First-principles data

compound; symmetry; method; average distance between Sr and its 18 nearest neighbours [angstrom]
BaSrRh2Co2Sn4; Imma; r2SCAN; 3.519